First-principles data

| formula | symmetry | system | method | remark | Q_vac (equilibrium, from the most stable site) [eV] |
|---|---|---|---|---|---|
| Mo | Im-3m, No. 229 | Ru dissolved | RPBE on r²SCAN geometries | the same calculation in r2SCAN missed its lab check on differences between solutes | 3.51 |
| Cu | Fm-3m, No. 225 | Ti dissolved | PBEsol on r²SCAN geometries | the same calculation in r2SCAN missed its lab check on differences between solutes | 1.94 |